| Crystal | Case | Theory | Remark | Adsorption energy (O taken from gaseous H2O minus H2, negative if exothermic) [eV] |
|---|---|---|---|---|
| atomic O on the ferromagnetic Ni(111) surface | 2.1 O atoms/nm², most stable site | rev-vdW-DF2 | this method missed its lab check on pure metals | -0.11 |